Calculated properties

optB88-vdW//rev-vdW-DF2 predicts that the reaction NHN* → N2* + H* on Ru(0001) (remark: not checked against measurements) has a reaction energy relative to isolated adsorbed species, without coadsorbate interactions of -0.84 eV.
RPBE//rev-vdW-DF2 predicts that the reaction MoO2(acac)2* → MoO2(acac)* + acac* on Mo(321) (acac: acetylacetonate) (remark: this method puts whole depositions too far uphill) has a reaction energy relative to isolated adsorbed species, without coadsorbate interactions of -1.75 eV.
optB88-vdW//r²SCAN+rVV10 predicts that the reaction O-[C4H12NSi]* + HfCp2Me2 → O-Hf(C5H5)2Me* + [C4H12NSi]Me (HfCp2Me2 = bis(cyclopentadienyl)dimethylhafnium) at a full inhibitor layer of bis(dimethylamino)dimethylsilane (bound by SiMe2(NMe2)2 + H* → SiC4H12N* + C2H7N; 2.1 per nm²) on amorphous SiO2 with 4.1 OH per nm² (1.45 nm² cell) (remark: not checked against measurements; one patch of a glass that a learned potential made; the slab has a lower form) has a reaction energy from the separated reactants to the adsorbed products of -1.22 eV and a net reaction energy with reactants and products at infinite separation of -0.39 eV.